First-principles data

Task: estimate the r²SCAN result for SrCdPF (space group P4/nmm).
Answer: me* (DOS) 0.28 m_e, electron effective density of states (Nc) at 300 K 3.7e+18 cm⁻³, energy of the next conduction band above the lowest one 0.23 eV, mh* 0.60 m_e, valence-band density-of-states effective mass 3.5 m_e and effective density of states at the valence band edge at 300 K 1.6e+20 cm⁻³